First-principles data

ordered Mg$_{0.4}$Cd$_{0.6}$Se$_{0.2}$Te$_{0.8}$ (No. 160) was studied in DFT-r2SCAN, where its direction-averaged hole mass m$_h$ (harmonic mean) equals 0.338 m_0. LiCaAs (No. 187) was studied in DFT-PBEsol (remark: doubtful: the gap is so narrow that the bands may be inverted), where its direction-averaged hole mass m$_h$ (harmonic mean) equals 0.716 m_0. Within DFT-PBEsol, SrPbLaTaO$_6$ (No. 8) (remark: doubtful) is found to have a direction-averaged hole mass m$_h$ (harmonic mean) of 2.114 m_0. Sr2Y2CuAgSe6 (Amm2) was studied in DFT-PBEsol, where its direction-averaged hole mass m$_h$ (harmonic mean) equals 0.397 m_0. Within DFT-r2SCAN, NaK3TiS4 (P-43m) (remark: doubtful) is found to have a direction-averaged hole mass m$_h$ (harmonic mean) of 5.381 m_0. Li2Pb2S3 (C2/m) was studied in DFT-PBEsol, where its direction-averaged hole mass m$_h$ (harmonic mean) equals 0.617 m_0, its shear modulus (VRH average) equals 18.60 GPa, its modulus of elasticity (Hill average) equals 45.95 GPa, its Poisson's ratio ν$_H$ in the Hill approximation equals 0.236 and its longitudinal sound velocity v$_l$ (polycrystalline) equals 3.095 km s⁻¹. ordered Cs$_{1.5}$Rb$_{0.5}$PdTe$_{1.5}$Se$_{0.5}$ (No. 1) was studied in vdW-DF3-opt2, where its direction-averaged hole mass m$_h$ (harmonic mean) equals 0.911 m_0 and its mixing enthalpy with respect to C2 Cs$_3$RbPd$_2$Te$_4$ and C2 Cs$_3$RbPd$_2$Se$_4$ equals 8.173 meV/atom. Within DFT-r2SCAN, ordered CdSe$_{0.25}$S$_{0.5}$Te$_{0.25}$ (No. 8) is found to have a direction-averaged hole mass m$_h$ (harmonic mean) of 0.304 m_0 and a maximum zone-centre vibrational frequency of the computational cell of 259.1 cm-1. ordered Rb$_{0.5}$Na$_{0.5}$LiTe (No. 99) was studied in DFT-PBEsol (remark: doubtful), where its direction-averaged hole mass m$_h$ (harmonic mean) equals 0.742 m_0. BaSrCdP$_2$ (No. 36) was studied in mBEEF, where its direction-averaged hole mass m$_h$ (harmonic mean) equals 0.421 m_0. CdSnCl6 (R-3) was studied in DFT-r2SCAN (remark: doubtful), where its direction-averaged hole mass m$_h$ (harmonic mean) equals 2.081 m_0. Within TASK, ScHBrI (No. 160) is found to have a direction-averaged hole mass m$_h$ (harmonic mean) of 0.933 m_0. YNbO4 (P2/c) was studied in DFT (LDA), where its direction-averaged hole mass m$_h$ (harmonic mean) equals 1.726 m_0. Within DFT (LDA), In$_3$Ga$_2$AlN$_6$ (No. 156) is found to have a direction-averaged hole mass m$_h$ (harmonic mean) of 0.259 m_0. InGaAlBAs2N2 (P1) was studied in TASK (remark: doubtful: the gap is so narrow that the bands may be inverted), where its direction-averaged hole mass m$_h$ (harmonic mean) equals 0.427 m_0. Within HISS+SOC, BeHg3S4 (P-43m) is found to have a direction-averaged hole mass m$_h$ (harmonic mean) of 0.851 m_0. ordered Mg$_{0.25}$Cd$_{0.25}$Zn$_{0.5}$Se (No. 111) was studied in mBEEF, where its direction-averaged hole mass m$_h$ (harmonic mean) equals 0.403 m_0. Cd2SrWO6 (C2/m) was studied in DFT-r2SCAN, where its direction-averaged hole mass m$_h$ (harmonic mean) equals 2.174 m_0. ordered Ge$_{0.375}$Si$_{0.625}$C (No. 156) was studied in AK13, where its direction-averaged hole mass m$_h$ (harmonic mean) equals 0.604 m_0. Within DFT-PBEsol, PbCd$_2$Te$_3$ (No. 44) (remark: doubtful) is found to have a direction-averaged hole mass m$_h$ (harmonic mean) of 0.470 m_0. ordered Mg$_{0.5}$Zn$_{0.5}$SiP$_2$ (No. 82) was studied in WC, where its direction-averaged hole mass m$_h$ (harmonic mean) equals 0.304 m_0 and its mixing enthalpy with respect to I$\bar{4}$2d MgSiP$_2$ and I$\bar{4}$2d ZnSiP$_2$ equals 17.44 meV/atom. Within DFT-PBEsol, Ba$_2$YAuO$_6$ (No. 225) (remark: doubtful) is found to have a direction-averaged hole mass m$_h$ (harmonic mean) of 2.552 m_0. AgLiMgO$_2$ (No. 12) was studied in DFT-r2SCAN (remark: doubtful), where its direction-averaged hole mass m$_h$ (harmonic mean) equals 2.314 m_0. BeHgMg$_2$Te$_4$ (No. 160) was studied in DFT-r2SCAN, where its direction-averaged hole mass m$_h$ (harmonic mean) equals 0.281 m_0.